DFT results

At the HSE06 level, a Si dangling bond (backed by two Si and one Ge, a model of the Pb1 centre) near the interface of SiO<sub>2</sub>/Si<sub>0.5</sub>Ge<sub>0.5</sub>(001) interface with the Si<sub>0.5</sub>Ge<sub>0.5</sub> strained to Si (1.0 Å into the Si0.5Ge0.5 from interface 1, total charge 0, reaction: Si• + HF → Si-F + H) (remark: one path at one site in one model; the released atom ends up bonded, not free; not checked against measurements) shows a relative energy of the initial state (zero: separated neutral dangling bond and HF gas molecule) of -0.11 eV and an E<sub>FS</sub> relative to neutral DB + HF(g) of 0.18 eV.
At the r2SCAN+rVV10 level, a dangling bond of Ge3≡Ge• type near the Ge(001)/SiO<sub>2</sub> interface (1.1 Å into the Ge from interface 2, total charge 0, reaction: Ge• + HF → Ge-F + H) (remark: one path at one site in one model; not checked against measurements) shows a relative energy of the initial state (zero: separated neutral dangling bond and HF gas molecule) of -0.52 eV, an E<sub>FS</sub> relative to neutral DB + HF(g) of 1.30 eV and a total-energy change from separated reactants to separated products of 1.43 eV.